- LiSrAs (P4/nmm): LDA lowest optical phonon at the zone centre (negative if imaginary) 93.46 cm⁻¹
- Al3BP3Sb (P3m1), at 2 GPa: PBEsol lowest optical phonon at the zone centre (negative if imaginary) 39.51 cm⁻¹